Calculated properties

According to PBEsol, the (110) surface of ordered Ba0.75Ca0.25 (space group #123) (film 10.1 angstroms in thickness) has a vacuum work function of 2.50 eV. According to HSE06, a (110) film of TiMo2 (about 11 Å thick, with Nb for the outermost Ti) has a vacuum work function of 4.58 eV. According to HSE06, a film, in (101) orientation, of Al4Rh5Zr (roughly 9 angstroms thick, using the ordered phase's crystallographic axes) has a vacuum work function of 3.67 eV. According to HSE06, a (110) film of ScAg8Zn2 (about 8 Å thick (on the ordered crystal's own axes), with Cd for the outermost Ag) has a vacuum work function of 4.08 eV. At the PBEsol level, a film, in (110) orientation, of Fe5O8 (ca. 10 Å thick, outermost oxygen exchanged for sulfur) shows a vacuum work function of 5.73 eV. At the HISS level, the (100) surface of Pt5Cu2Ga (space group Pbam) (13.4 Å film) shows a vacuum work function of 4.91 eV. According to r2SCAN+rVV10, the (100) surface of NiRuW2 (space group #139) (film 3.8 angstroms in thickness) has a vacuum work function of 4.45 eV. At the HSE06 level, the neutral Se vacancy (6-fold site) in a sheet of In3Se4 (28-atom supercell) (remark: doubtful) shows a vacuum work function of 5.10 eV. At the PBEsol level, the (001) surface of Ca3InMg (space group #63) (film 5.4 angstroms in thickness) shows a vacuum work function of 2.86 eV. According to mBEEF, the (010) surface of NiTi (space group #62) (film 8.1 angstroms in thickness) has a vacuum work function of 4.37 eV. According to r2SCAN+rVV10, the (100) surface of V4Al3 (space group I4/mmm) (7.8 Å film) has a vacuum work function of 3.65 eV. According to HSEsol, the (110) surface of CsCl-type thorium monoselenide (film 15.3 angstroms in thickness) has a vacuum work function of 2.24 eV.